DFT results

RhSn in P213, No. 198, r2SCAN-relaxed structure by DFT-r2SCAN => areal ballistic conductance for transport normal to the (001) plane 0.159 ×10¹⁵ S/m², areal ballistic conductance for transport normal to the (110) plane 0.160 ×10¹⁵ S/m², areal ballistic conductance for transport normal to the (111) plane 0.162 ×10¹⁵ S/m²
the reaction Ti(CH3)F3* + H* → TiF3* + CH4* on Al-terminated γ-TiAl(110) by optB88-vdW//rev-vdW-DF2 (remark: the same calculation in rev-vdW-DF2 missed its lab check; a much lower path may exist) => activation energy relative to the separately adsorbed reactants 1.37 eV